- CoNi$_2$ (space group Cmcm, No. 63): HSE03 theoretical energy gap 0.0 eV
- Hf3InN2 (space group P63/mmc), at 16 GPa: DFT (LDA) D(E) averaged from about 0.4 eV below to about 0.4 eV above E$_F$ 0.419 states/eV per atom
- HNaO (space group P4/nmm, No. 129): r2SCAN+D4 enthalpy of formation -1.5 eV per atom [expt.: HNaO (rhombic, Cmcm): formation enthalpy -425 kJ/mol, or -1.47 eV/atom (298 K)]
- H$_3$PSe$_4$ (space group Cm, No. 8): TASK (remark: doubtful) electron effective mass 1.76 m_e